Calculated properties

Ga4In3SbAs6 [Cm] | SevenNet-l3i5+D3(BJ) (machine-learned potential) | ΔE_f: -0.21 eV atom⁻¹
AlGa5N3P3 [P3m1] | BEEF-vdW | ΔE_f: -0.27 eV atom⁻¹
nickel vanadium selenide (NiV2Se6) [C2/m] | rVV10 | ΔE_f: -0.47 eV atom⁻¹
tin lead silicide (Sn3Pb4Si3) [Imm2] | PET-OMAD-S (machine-learned potential) | ΔE_f: 0.27 eV atom⁻¹
calcium cobalt fluoride (CaCoF5) [C2/m] | r2SCAN meta-GGA | ΔE_f: -3.05 eV atom⁻¹
CaYLi2Pb2 intermetallic [P-3m1] | OFR2 (remark: doubtful: it includes the strain energy of another functional's geometry) | ΔE_f: -0.57 eV atom⁻¹
Y4CoPtPd intermetallic [P2/m] | DFT-LDA (remark: doubtful: it includes the strain energy of another functional's geometry) | ΔE_f: -0.62 eV atom⁻¹
LaFe2Ga [P63/mmc] | LAK (remark: doubtful: it includes the strain energy of another functional's geometry) | ΔE_f: -0.03 eV atom⁻¹
RbPbBi intermetallic [P6_3mc] | DFT-LDA | ΔE_f: -0.31 eV atom⁻¹
mercury cadmium telluride (Hg2CdTe3) [P-3m1] | PET-OMat-S (machine-learned potential) | ΔE_f: -0.09 eV atom⁻¹
Pt2CaGeSi [P4/nmm] | MACE-MPA-0 (machine-learned potential) | ΔE_f: -0.89 eV atom⁻¹
Na3FeO4 [I4/mmm] | DFT-LDA (remark: not the ground state; doubtful: it includes the strain energy of another functional's geometry) | ΔE_f: -1.49 eV atom⁻¹
CrPt12Sn3 intermetallic [P4/mmm] | DFT (PBEsol) | ΔE_f: -0.34 eV atom⁻¹
Zr4N4AtI3 [P-1] | r2SCAN+D3(BJ) | ΔE_f: -1.78 eV atom⁻¹
FePbC2O6 [R-3m] | LAK (remark: doubtful: it includes the strain energy of another functional's geometry) | ΔE_f: -1.56 eV atom⁻¹
aluminum gallium telluride (AlGaTe2) [Cm] | r2SCAN+D3(BJ) | ΔE_f: -0.44 eV atom⁻¹